## Janus SnSSe (space group P3m1)
DD-r²SCANH results
calculated minimum direct band gap: 2.333 eV

## barium tritelluride (space group P-421m)
PBEsol+SOC results
V/N: 33.0 Å^3/atom

## VPd (space group Pmma)
r²SCAN results
electronic DOS in a window of about ±0.2 eV centered on the Fermi energy: 1.183 states/eV per atom
mean Fermi velocity ⟨v_F⟩: 2.914 10⁵ m/s

## AlB2PAs2 (space group Imm2), -2% [010] uniaxial strain
HSE06 results
calculated energy band gap: 1.39 eV